Computed values

[r2SCAN] NdPt2B (P6222), (10-10) surface, ending in half a plane of NdB over 2 Pt: surface energy per unit area = 1.73 J/m^2
[r²SCAN+rVV10] Sb2S6O21(011) (P-1, triclinic), top layer 2 O, then O: surface energy per unit area = 0.27 J/m^2